We ran r2SCAN+rVV10 on ZnNa₂SiSe₃S [P4̄m2, tetragonal] and found that its elastic shear modulus is 17 GPa and its Young modulus is 45 GPa.
We ran DFT-PBEsol on Zr₄Hf₈CsN₁₆ [R3̄m, rhombohedral] and found that its elastic shear modulus is 34 GPa and its Young modulus is 89 GPa.
When HfPt7Cu [P312] is calculated with DFT-r2SCAN, the elastic shear modulus is 77 GPa and the Young modulus is 209 GPa.
When Zn₄TeO₇ [F4̄3m, cubic] is calculated with DFT-r2SCAN, the elastic shear modulus is 35 GPa and the Young modulus is 98 GPa.
We ran r2SCAN+rVV10 on In₃Y₉N₂ [P3̄m1, trigonal] and found that its elastic shear modulus is 45 GPa and its Young modulus is 113 GPa.
We ran r2SCAN+rVV10 on Li₃I₂Br [Cmc2₁, orthorhombic] and found that its elastic shear modulus is 6 GPa and its Young modulus is 16 GPa.
When CsZr3CoP2S2 [P21/m] is calculated with DFT-r2SCAN, the elastic shear modulus is 46 GPa and the Young modulus is 118 GPa.
We ran r2SCAN+rVV10 on ordered Rb₀.₅K₀.₅LiO [Pcca, orthorhombic] and found that its elastic shear modulus is 22 GPa and its Young modulus is 57 GPa.